Computed values

HSE06 predicts that SnYLa₂ (space group P4/mmm) has an elastic stiffness constant C33 of 76.81 GPa, an elastic stiffness constant C44 of 39.15 GPa and a ν (Hill average) of 0.245.
PBEsol predicts that Mg₂AlSbO₆ (space group R3) has an elastic stiffness constant C33 of 312.7 GPa, an elastic stiffness constant C44 of 107.4 GPa, a highest Gamma-point phonon wavenumber of the calculated cell of 718.8 1/cm, a ν (Hill average) of 0.257, a vL (polycrystal) of 8.255 km s⁻¹ and a polycrystalline shear wave velocity of 4.721 km s⁻¹.
LDA gives ZnPtSr (space group P6̄2m) an elastic stiffness constant C33 of 141.3 GPa, an elastic stiffness constant C44 of 51.55 GPa, a ν (Hill average) of 0.313, a vL (polycrystal) of 3.668 km s⁻¹, a polycrystalline shear wave velocity of 1.915 km s⁻¹ and an elastic Debye temperature θD of 233.1 K.
PBEsol predicts that Sn₄ZnCo₂ (space group R3̄m) has an elastic stiffness constant C33 of 180.1 GPa, an elastic stiffness constant C44 of 49.32 GPa, a ν (Hill average) of 0.290, a vL (polycrystal) of 4.410 km s⁻¹, a polycrystalline shear wave velocity of 2.398 km s⁻¹ and an elastic Debye temperature θD of 300.0 K.
PBEsol predicts that Ca6Pd2Ge (space group P-62m) has an elastic stiffness constant C33 of 60.17 GPa, an elastic stiffness constant C44 of 24.99 GPa, a ν (Hill average) of 0.327, a vL (polycrystal) of 4.122 km s⁻¹, a polycrystalline shear wave velocity of 2.092 km s⁻¹ and an elastic Debye temperature θD of 233.6 K.
PBEsol predicts that ordered In₀.₅Al₀.₅P₀.₅Sb₀.₅ (space group P3m1) has an elastic stiffness constant C33 of 119.6 GPa, an elastic stiffness constant C44 of 21.63 GPa, a ν (Hill average) of 0.301 and a Vickers hardness predicted by an empirical model of 3.880 GPa.
PBEsol predicts that TaHf₄N₄ (space group I4/m) has an elastic stiffness constant C33 of 525.5 GPa, an elastic stiffness constant C44 of 125.3 GPa, a ν (Hill average) of 0.253, a vL (polycrystal) of 5.746 km s⁻¹, a polycrystalline shear wave velocity of 3.303 km s⁻¹ and an elastic Debye temperature θD of 473.1 K.
PBEsol predicts that Zn₃Au₂Ni (space group P4/mmm) has an elastic stiffness constant C33 of 163.7 GPa, an elastic stiffness constant C44 of 65.52 GPa and a ν (Hill average) of 0.414.